DFT results

Within r²SCAN, MgAlF5 (P212121) is found to have an energy above hull of 53 meV/atom, a cohesive energy of 5.19 eV/atom and a density of 3.29 g/cm³.

La8Ir4Pt (C2/m) was studied in r²SCAN, where its plasma frequency equals 2.54 eV, its rms Fermi velocity equals 3.14 ×10⁵ m/s, its resistivity times mean free path equals 25.9 ×10⁻¹⁶ Ω m², its lowest plasma frequency equals 2.31 eV, its highest plasma frequency equals 2.75 eV and its resistivity times mean free path along best axis equals 23.1 ×10⁻¹⁶ Ω m².

Ba3 In1 Rh1 (C2/m, monoclinic) was studied in r²SCAN, where its formation energy equals -0.34 eV/atom.

Within r²SCAN, alpha-divanadium carbide is found to have a reflectance (450 nm) of 53 %, a reflectance (550 nm) of 56 %, a reflectance (633 nm) of 57 % and a reflectance (650 nm) of 57 %.

Cu6 Ga6 La1 (Immm, orthorhombic) was studied in r²SCAN, where its unscreened plasma energy of free electrons equals 5.42 eV, its least unscreened plasma energy over polarisations equals 5.03 eV, its lowest plasmon equals 14.25 eV, its plasmonic quality −ε1/ε2 at 633 nm equals 0.13, its sunlight absorbed by an opaque piece equals 34 % and its daylight through a 10 nm film equals 15 %.

Te3 V2 (C2/m, monoclinic) was studied in r2SCAN+rVV10, where its elastic constant (C44) equals 27.4 GPa, its elastic constant (C55) equals 33.1 GPa, its elastic constant (C66) equals 39.1 GPa, its elastic constant (C15) equals 23.3 GPa, its elastic constant (C25) equals -4.2 GPa and its elastic constant (C35) equals -2.3 GPa.

Cu1 In2 O6 Sb1 (R3, rhombohedral) was studied in r²SCAN, where its electrons per atom (filled shells, Cu 3d) equals 9.7, its band centre from the Fermi level (filled shells, Cu 3d) equals -0.56 eV, its electrons per atom (filled shells, In 5s) equals 0.6, its band centre from the Fermi level (filled shells, In 5s) equals -7.28 eV, its electrons per atom (filled shells, In 5p) equals 0.7 and its band centre from the Fermi level (filled shells, In 5p) equals -5.60 eV.

PtSe2 (Pbca) was studied in r2SCAN+rVV10, where its electrons per atom (filled shells, Pt 5d) equals 8.7, its band centre from the valence band top (filled shells, Pt 5d) equals -2.99 eV, its electrons per atom (filled shells, Se 4p) equals 4.2 and its band centre from the valence band top (filled shells, Se 4p) equals -4.17 eV.

Within r²SCAN, monoclinic ytterbium oxyhydroxide is found to have a sizes of spin moments (with spin-orbit coupling, Yb) of 0.86 μB.

Within r²SCAN, yttrium oxide (Y2O3) (P21/m, monoclinic) is found to have an electron density of states mass of 1.1 m_e, an effective density of conduction states at 300 K of 2.8e+19 per cm³, a distance to the next conduction band of 0.75 eV, a hole mass of 1.5 m_e, a hole density of states mass of 2.0 m_e and an effective density of valence states at 300 K of 7.1e+19 per cm³.

Within r²SCAN, SrRh12B6 (R-3m) is found to have a calculated band gap of 0.00 eV.

Pd6SiSb2 (P-62m) was studied in r²SCAN, where its states at Fermi level with spin-orbit coupling equals 0.45 per eV per atom.

Cr1 Mn1 Te3 (R-3, rhombohedral) was studied in r2SCAN + SOC, where its magnetic anisotropy constant equals 1.88 MJ/m³, its magnetic anisotropy energy equals 0.76 meV per magnetic atom, its magnetic anisotropy field equals 7.4 T, its magnetic hardness parameter equals 2.42, its bound on the energy product equals 81 kJ/m³ and its spin magnetisation equals 0.64 T.

Within r2SCAN+rVV10, Bi1 Sb2 Te4 (R-3m, rhombohedral) is found to have a states at the Fermi level per eV per atom of its element (Bi 6s) of 0.003, a states at the Fermi level per eV per atom of its element (Bi 6p) of 0.88, a states at the Fermi level per eV per atom of its element (Sb 5s) of 0.027, a states at the Fermi level per eV per atom of its element (Sb 5p) of 0.64, a states at the Fermi level per eV per atom of its element (Te 5s) of 0.055 and a states at the Fermi level per eV per atom of its element (Te 5p) of 0.22.

Within r²SCAN, Sr2Pd4As3 (I-4m2) is found to have a volume of 20.8 Å³/atom.

Within r²SCAN, As1 Ni1 Sn1 (P21/c, monoclinic) is found to have a calculated band gap of 0.00 eV.